Within HSE06, an arsenic substitutional on aluminum in AlN (charge -3, spin 1/2, about C1 symmetry, nucleus: Al with 4 N at 1.87 to 1.95 Å and 1 As at 2.52 Å, 2.52 Å from the atom with the most spin) (remark: this charge is never the stable one) is found to have a quadrupole coupling eQVzz/h of ²⁷Al of -4.62 MHz, a field-gradient asymmetry η of 0.41, a net spin on the atom (in its Voronoi cell) of 0.088 electrons, a net s spin on the atom (in its PAW sphere) of 0.003 electrons, a net p spin on the atom (in its PAW sphere) of 0.017 electrons and a net d spin on the atom (in its PAW sphere) of 0.014 electrons.
Within DD-PBE0 on HSE06 geometries, N on O's site in θ-Al2O3 (C2/m) (charge 0, spin 1/2, on the O site with 3 Al at a mean 1.79 Å, about Cs symmetry, nucleus: Al with 3 O at 1.75 to 1.79 Å and 1 N at 1.82 Å, 1.82 Å from the atom with the most spin, mean of 2 alike) is found to have a quadrupole coupling eQVzz/h of ²⁷Al of 5.80 MHz and a net spin on the atom (in its Voronoi cell) of 0.005 electrons.